Calculated properties

Task: estimate the PBEsol result for the point defect Li_{Ni} (next to 3 Fe, 6 Ni and 3 Pd) in rhombohedral Fe2CoPd3Ni2 in R3m (25% Li substitution).
Answer: a 2.621 Å, unit cell dimension c 50.77 Å, doped-site bond distance d_avg, averaged over the 12 nearest neighbours 2.646 Å and ΔV/V (per-atom volumes) 1.268 %

Task: estimate the PBEsol result for monoclinic Tl2HfBr2I4 in C2/m.
Answer: calculated Eg^dir 2.034 eV

Q: What does PBEsol give for an orthorhombic Sc2Ga3AlN6(010) slab in Cmmm (12.8 Å thick)?
A: The CBM depth below vacuum is 3.38 eV.

Q: What does Stillinger-Weber (force field) give for monoclinic ordered Cd0.3Hg0.1Zn0.6S in Pm?
A: The Hill-averaged shear modulus GH is 34.04 GPa, the E_VRH is 89.81 GPa, the highest Gamma-point phonon wavenumber of the calculated cell is 454.0 1/cm, the mixing enthalpy with respect to R3m Hg2Zn3S5 and R3m Cd2Zn3S5 is 0.090 meV atom⁻¹, the polycrystalline Poisson's ratio ν (Hill average) is 0.319 and the aggregate compressional wave velocity VP is 5.176 km/s.

Q: What does PBEsol give for a monoclinic TiMoSi4(100) slab in C2/m (13.5 Å thick)?
A: The E_surf is 1.46 J/m^2.

Q: What does r2SCAN give for the neutral point defect O_{i} in monoclinic CdZn2O3 in P2_1 (supercell size: 24 atoms, reference: pure elements)?
A: The energy of formation is 1.58 eV.

Q: What does OFR2 give for a (110) film of TiNb (about 10 Å thick, with Ga for the outermost Nb)?
A: The DOS within ~0.2 eV of EF is 1.107 states/eV per atom.

Task: estimate the MACE-MPA-0 (machine-learned potential) result for monoclinic Ca4PdIn in C2/c (remark: without LO-TO splitting).
Answer: ω_max(Γ) 187 1/cm

Q: What does MVS give for a tetragonal TiVGe(001) slab in P4/nmm (14.0 Å thick)?
A: The DOS within ~0.2 eV of EF is 0.781 states/eV per atom, the spin polarisation of the electronic states near the Fermi level is 38.87 % and the largest atomic spin magnetic moment is 0.727 μB.

Task: estimate the r2SCAN result for a trigonal Sr2CaAg3(10-10) slab in P-3m1 (13.9 Å thick).
Answer: work function 2.72 eV

Task: estimate the r²SCAN+D3(BJ)-ATM result for the neutral point defect O_{i} in rhombohedral ScZn2SbO6 in R3 (40-atom simulation cell).
Answer: calculated maximum gap around the Fermi energy 3.077 eV and calculated HOMO-LUMO energy gap ΔEHL 3.077 eV

Q: What does r2SCAN give for hexagonal SrCo2Zn3 in P6/mmm?
A: The largest atomic spin magnetic moment is 1.560 μB.

Q: What does TM give for the neutral point defect O_{i} in monoclinic KMgAuSe2 in P2/c (supercell size: 30 atoms, reference: pure elements) (remark: doubtful: it includes the strain energy of another functional's geometry)?
A: The energy of formation is -1.28 eV.

Task: estimate the HSE06 result for the point defect Bi_{Po} in cubic polonium dioxide (PoO2) in Fm-3m (1/16 substitution).
Answer: calculated maximum gap around the Fermi energy 1.633 eV, calculated HOMO-LUMO energy gap ΔEHL 0.586 eV, total spin moment per cell 1 μB and largest atomic spin magnetic moment 0.172 μB

Q: What does PBEsol give for vanadium replacing niobium in rhombohedral Ti3NbN in R-3m (1/7 substitution)?
A: The energy of substitution is 0.19 eV.

Q: What does HSE12s give for Fe substituting for Cr in CrAl3 in I4/mmm (1 in 8)?
A: The DOS within ~0.4 eV of EF is 0.233 states/eV per atom, the spin polarisation of the electronic states near the Fermi level is -3.75 %, the total spin moment per cell is 0.494 μB and the largest atomic spin magnetic moment is 3.849 μB.